{"compound": "Ni₅Rh₄Ru", "space_group": "#12", "method": "DFT-r2SCAN", "ΔE_f [eV/atom]": 0.1}
{"compound": "CuPTa₄", "space_group": "#124", "method": "DFT-r2SCAN", "average interband ε₂ between 800 and 2500 nm": 35}
{"compound": "ZnMnCr4Se8", "space_group": "F-43m", "method": "DFT-r2SCAN", "average Bader charge of Zn [e]": 0.84, "average Bader charge of Mn [e]": 1.15, "average Bader charge of Cr [e]": 1.28, "average Bader charge of Se [e]": -0.89}
{"compound": "AlMg₂Rh₅Si₂", "space_group": "#127", "method": "DFT-r2SCAN", "ΔE_f [eV/atom]": -0.8}
{"compound": "Ba₆Mn₅O₁₅", "space_group": "#155", "method": "r²SCAN+U", "electron band mass [m_0]": 3.20}
{"compound": "BaSnSi2O6", "space_group": "Cmcm", "method": "r²SCAN + SOC", "spin splitting of the valence band [meV]": 0.00, "valence-band spin-splitting coefficient α [eV Å]": 0.00, "conduction-band spin splitting Δ_c [meV]": 0.00, "conduction-band spin-splitting coefficient α [eV Å]": 0.00}
{"compound": "Cl₈GeY₂", "space_group": "#12", "method": "r²SCAN+rVV10", "convex hull distance ΔE_hull [meV per atom]": 47, "cohesive energy of the solid [eV/atom]": 4.30, "calculated density [g cm⁻³]": 3.24}
{"compound": "O₈P₂Pb₃", "space_group": "#15", "method": "DFT-r2SCAN", "P-site V_zz [×10²¹ V/m²]": -0.84, "asymmetry parameter η of the P EFG tensor": 0.35}
{"compound": "La₄N₅Ti", "space_group": "#79", "method": "DFT-r2SCAN", "imaginary part of the interband dielectric function at 3 eV": 4.8, "imaginary part of the interband dielectric function at 5 eV": 7.3}
{"compound": "Ba3LaAg4", "space_group": "P4/mmm", "method": "DFT-r2SCAN", "free-carrier plasma energy without interband screening [eV]": 3.72, "minimum Drude plasma frequency over polarization directions [eV]": 3.55, "lowest plasmon excitation energy [eV]": 9.10, "total solar absorptance of an opaque surface [%]": 48, "luminous transmittance of a 10 nm thick film [%]": 45, "spectral width of the hyperbolic regime [eV]": 0.00}
{"compound": "Zn2CoWO6", "space_group": "R3", "method": "r²SCAN+U", "m* of holes parallel to the (001) plane [m_0]": 3.0, "hole effective mass along the c axis [m_0]": 7.8}
{"compound": "Co₂Zn₃Zr₃", "space_group": "#189", "method": "DFT-r2SCAN", "ΔE_f [eV/atom]": -0.3}
{"compound": "In₇Mg₄Zn", "space_group": "#164", "method": "DFT-r2SCAN", "absorption cross section per unit volume of a small sphere in water from 400 to 700 nm [μm²/μm³]": 4.9, "absorption cross section per unit volume of a small sphere in water from 700 to 1350 nm [μm²/μm³]": 1.5}
{"compound": "Nb12In3Sb", "space_group": "Pmmm", "method": "DFT-r2SCAN", "ρλ product along the least favorable axis [×10⁻¹⁶ Ω m²]": 13.2, "charge-current spin polarization P_j [%]": 1}
{"compound": "AgInS₂", "space_group": "#166", "method": "r²SCAN + SOC", "spin splitting of the valence band [meV]": 0.00, "valence-band spin-splitting coefficient α [eV Å]": 0.00, "conduction-band spin splitting Δ_c [meV]": 0.00, "conduction-band spin-splitting coefficient α [eV Å]": 0.00}
{"compound": "KLaTe₂", "space_group": "#166", "method": "r²SCAN+rVV10 shifted to the HSE06 gap", "static refractive index n(0)": 2.43, "ε_∞": 5.91, "real part of the complex refractive index at 589 nm": 2.71, "birefringence Δn at long wavelengths": 0.156, "birefringence Δn at 589 nm": 0.253, "lowest photon energy with direct absorption coefficient α_dir ≥ 1 μm⁻¹ [eV]": 2.81}
{"compound": "B₄W₃Y", "space_group": "#25", "method": "DFT-r2SCAN", "C44 [GPa]": 171, "C55 [GPa]": 165, "C66 [GPa]": 214}
{"compound": "AtBa₂BrF₂", "space_group": "#99", "method": "r²SCAN shifted to the HSE06 gap + SOC", "static refractive index n(0)": 1.89, "ε_∞": 3.56, "real part of the complex refractive index at 589 nm": 1.93, "birefringence Δn at long wavelengths": 0.024, "birefringence Δn at 589 nm": 0.026, "Abbe number": 27}
{"compound": "B₁₂H₁₂U", "space_group": "#159", "method": "DFT-r2SCAN", "energy separation to the next valence band of the same spin [eV]": 0.03}
{"compound": "CdZnO2", "space_group": "P-4m2", "method": "DFT-r2SCAN", "electron effective mass in the ab plane [m_0]": 0.10, "effective mass of electrons along the crystallographic c axis [m_0]": 0.13}
{"compound": "CaCuP₂", "space_group": "#63", "method": "DFT-r2SCAN", "wavelength of the reflectance dip [nm]": 460, "reflectance at the dip [%]": 37}
{"compound": "Mg2AgGa2", "space_group": "C2/m", "method": "DFT-r2SCAN", "average Bader charge of Mg [e]": 1.55, "average Bader charge of Ag [e]": -0.98, "average Bader charge of Ga [e]": -1.06}
{"compound": "Li₄MnS₇Si₂", "space_group": "#9", "method": "DFT-HSE06", "computed direct band gap [eV]": 4.19}
{"compound": "Co2Sn5", "space_group": "C2/c", "method": "DFT-r2SCAN", "electronic density of states at the Fermi level N(E_F) [per eV per atom]": 0.51}
{"compound": "C₄K₃N₄O₂Re", "space_group": "#2", "method": "DFT-r2SCAN", "rigidity modulus [GPa]": 8.2, "Young's modulus [GPa]": 21.9, "Poisson ratio": 0.33, "calculated density [g cm⁻³]": 2.72, "incompressibility K [GPa]": 19.8, "universal anisotropy index A^U": 0.74}
{"compound": "Bi₅La₂Mg", "space_group": "#65", "method": "r²SCAN+rVV10", "imaginary part of the interband dielectric function at 0.5 eV": 101, "imaginary part of the interband dielectric function at 0.75 eV": 56, "imaginary part of the interband dielectric function at 1 eV": 38, "imaginary part of the interband dielectric function at 1.25 eV": 28, "imaginary part of the interband dielectric function at 1.5 eV": 25, "imaginary part of the interband dielectric function at 2 eV": 22}
{"compound": "AuMnZn₄", "space_group": "#191", "method": "DFT-r2SCAN", "d_NN(Zn–Zn) [Å]": 2.50, "shortest Mn–Au distance [Å]": 2.71}
{"compound": "Ca₂Se₃Sr", "space_group": "#164", "method": "DFT-HSE06", "computed direct band gap [eV]": 3.86, "computed band gap with SOC [eV]": 2.83, "computed E_g^dir (with SOC) [eV]": 3.74}
{"compound": "Ga₄LaNiPd₂", "space_group": "#166", "method": "DFT-r2SCAN", "La-site V_zz [×10²¹ V/m²]": 5.01, "asymmetry parameter η of the La EFG tensor": 0.00, "abs(C_Q) for La [MHz]": 25.0, "highest NQR transition frequency for La [MHz]": 5.35, "Pd-site V_zz [×10²¹ V/m²]": -1.06, "asymmetry parameter η of the Pd EFG tensor": 0.00}
{"compound": "La2Rh3CuP4", "space_group": "P-4m2", "method": "DFT-r2SCAN", "shortest Rh–P distance [Å]": 2.35, "shortest Cu–P distance [Å]": 2.46, "shortest La–P distance [Å]": 3.15}
{"compound": "Al₃GaLa₂Zn₄", "space_group": "#115", "method": "DFT-r2SCAN", "shortest Zn–Al distance [Å]": 2.51, "shortest Zn–Ga distance [Å]": 2.59, "shortest La–Zn distance [Å]": 3.29}
{"compound": "Au₂Zr", "space_group": "#139", "method": "DFT-r2SCAN", "Zr-projected spin moment magnitude from a calculation with spin-orbit coupling [Bohr magnetons]": 0.20}